Within PET-OMAD-S (machine-learned potential), the (11-20) facet of Ga2AlPAs2 in P3m1, No. 156 (4.0 Å thick) is found to have a surface energy γ of 0.63 J m-2.

Within r2SCAN+rVV10, the (100) facet of Zr2Au in I4/mmm, No. 139 (8.3 Å thick) (remark: doubtful: it includes the strain energy of another functional's geometry) is found to have a surface energy γ of 2.13 J m-2.

The (111) facet of gamma′-Ni3Al in Pm-3m, No. 221 (6.1 Å thick) was studied in SevenNet-l3i5 (machine-learned potential), where its surface energy γ equals 1.96 J m-2.

Within LDA, the (110) surface of rock-salt ZrN in Fm-3m (11.4 Å film) is found to have a surface energy γ of 3.13 J m-2.

The (100) facet of ZrGeSb in P4/nmm, No. 129 (7.6 Å thick) was studied in PBEsol, where its surface energy γ equals 1.48 J m-2.

Within r2SCAN, the (100) facet of RbKS3 in Cmc21, No. 36 (14.7 Å thick) is found to have a surface energy γ of 0.30 J m-2.

Within PW91, the (100) facet of B31 NiSi (10.3 Å thick) (remark: doubtful: it includes the strain energy of another functional's geometry) is found to have a surface energy γ of 2.06 J m-2.

Within PBE, the (110) facet of NaLaO2 in I41/amd, No. 141 (5.1 Å thick) is found to have a surface energy γ of 1.23 J m-2.

The (010) facet of sinoite (Si2N2O) (11.0 Å thick) was studied in LDA (remark: doubtful: it includes the strain energy of another functional's geometry), where its surface energy γ equals 2.30 J m-2.

The (010) facet of Ga2Al2P3As in Cm, No. 8 (7.8 Å thick) was studied in WC (remark: doubtful: it includes the strain energy of another functional's geometry), where its surface energy γ equals 0.80 J m-2.

Within non-SCC DFTB (tight binding), the (11-20) facet of C2Si in P3m1, No. 156 (4.4 Å thick) is found to have a surface energy γ of 2.28 J m-2.

Within PBE, the (001) surface of Mg2ZnO3 in Immm (18.1 Å film) is found to have a surface energy γ of 1.99 J m-2.

The (11-20) facet of Ga2AlAsSb2 in P3m1, No. 156 (6.5 Å thick) was studied in vdW-DF-cx (remark: doubtful: it includes the strain energy of another functional's geometry), where its surface energy γ equals 0.68 J m-2.

Within PBEsol, the (100) facet of Cu2TlSe2 in I4/mmm, No. 139 (3.8 Å thick) is found to have a surface energy γ of 0.36 J m-2.

The (001) facet of GeSiO4 in P21, No. 4 (14.1 Å thick) was studied in LDA (remark: doubtful: it includes the strain energy of another functional's geometry), where its surface energy γ equals 1.81 J m-2.

The (11-20) facet of B2CS in R3m, No. 160 (4.3 Å thick) was studied in PBEsol, where its surface energy γ equals 1.58 J m-2.

The (110) facet of TiMoSi4 in F222, No. 22 (6.1 Å thick) was studied in PET-OMat-S (machine-learned potential), where its surface energy γ equals 2.34 J m-2.

Within PBE, the (11-20) surface of GaAl3P2Sb2 in R3m (10.4 Å film) is found to have a surface energy γ of 0.48 J m-2.

Within r2SCAN, the (010) surface of příbramite (CuSbSe2) in Pnma (10.1 Å film) (remark: doubtful: it includes the strain energy of another functional's geometry) is found to have a surface energy γ of 0.27 J m-2.

Within PBEsol, the (010) facet of In2Ga2AlP5 in Cm, No. 8 (5.9 Å thick) is found to have a surface energy γ of 0.84 J m-2.

Within PBE, the (100) facet of CeFeCoP2 in I-4m2, No. 119 (5.6 Å thick) (remark: doubtful) is found to have a surface energy γ of 1.86 J m-2.

The (001) facet of Co2GeSi in P21, No. 4 (4.5 Å thick) was studied in PBE (remark: doubtful: it includes the strain energy of another functional's geometry), where its surface energy γ equals 1.74 J m-2.

The (100) facet of TaNb in P21/m, No. 11 (8.4 Å thick) was studied in PBEsol, where its surface energy γ equals 2.77 J m-2.

The (111) facet of L12 MnPt3 in Pm-3m, No. 221 (6.7 Å thick) was studied in PBEsol, where its surface energy γ equals 2.05 J m-2.

The (100) surface of LaCo2B2 in I4/mmm (3.6 Å film) was studied in r2SCAN (remark: doubtful: it includes the strain energy of another functional's geometry), where its surface energy γ equals 2.34 J m-2.

Within revPBE+D3(BJ), the (11-20) facet of AuAlTe2 in R3m, No. 160 (4.5 Å thick) (remark: doubtful: it includes the strain energy of another functional's geometry) is found to have a surface energy γ of 0.28 J m-2.

The (11-20) facet of InAlPAs in P3m1, No. 156 (10.3 Å thick) was studied in rev-vdW-DF2 (remark: doubtful: it includes the strain energy of another functional's geometry), where its surface energy γ equals 0.60 J m-2.

The (100) facet of FeSbAs in Pmn21, No. 31 (7.6 Å thick) was studied in r2SCAN (remark: doubtful: it includes the strain energy of another functional's geometry), where its surface energy γ equals 1.31 J m-2.

Within LDA, the (100) facet of WGeSi in I4mm, No. 107 (6.5 Å thick) (remark: doubtful: it includes the strain energy of another functional's geometry) is found to have a surface energy γ of 2.69 J m-2.

Within PET-OMat-S (machine-learned potential), the (101) facet of SrCo2As2 in I4/mmm, No. 139 (3.7 Å thick) is found to have a surface energy γ of 0.89 J m-2.

The (001) facet of HfTi2N3 in Immm, No. 71 (9.3 Å thick) was studied in RPBE (remark: doubtful: it includes the strain energy of another functional's geometry), where its surface energy γ equals 2.46 J m-2.

Within LDA, the (0001) facet of Ru3Ga in P63/mmc, No. 194 (8.7 Å thick) (remark: doubtful: it includes the strain energy of another functional's geometry) is found to have a surface energy γ of 2.17 J m-2.